cubic O2 Ru1 [Pa-3, No. 205]; DFT (r2SCAN); shear modulus: 159 GPa; Young's modulus: 398 GPa
tetragonal Ga1 Ir2 Mn1 [P4/mmm, No. 123]; DFT (r2SCAN); shear modulus: 105 GPa; Young's modulus: 275 GPa
monoclinic Mg1 Mo1 O6 Y2 [P2_1/c, No. 14]; DFT (r2SCAN); shear modulus: 77 GPa; Young's modulus: 201 GPa
chalcopyrite ZnGeAs2; r²SCAN+rVV10; shear modulus: 44 GPa; Young's modulus: 110 GPa
orthorhombic F4 K1 Ti1 [Pnma, No. 62]; r²SCAN+U; shear modulus: 21 GPa; Young's modulus: 52 GPa
cubic Ca1 O2 V1 [Fd-3m, No. 227]; DFT (r2SCAN); shear modulus: 96 GPa; Young's modulus: 238 GPa
hexagonal Li2 Mg1 Sb2 Te3 Ti3 [P6_3mc, No. 186]; DFT (r2SCAN); shear modulus: 16 GPa; Young's modulus: 42 GPa
orthorhombic C1 Si1 Ti3 [Cmcm, No. 63]; DFT (r2SCAN); shear modulus: 114 GPa; Young's modulus: 281 GPa